Calculated properties

According to LDA on r2SCAN+rVV10 geometries, a freestanding Hf0.5Zr0.5O2 membrane with (001) faces and 4 cation layers, derived from the antipolar orthorhombic Pbca polymorph (indexed on a 10.0 × 5.2 × 5.1 Å cell, Hf and Zr in alternate planes, bare) (remark: not checked against measurements; it may have no barrier to the lower form; only metastable) has a surface energy γ (mean of both faces) of 2.00 J m⁻², an energy difference E − E_m (m: bulk monoclinic P21/c phase) of 844.8 meV per cation and an absolute difference in E_vac between the top and bottom surfaces of 0.00 eV.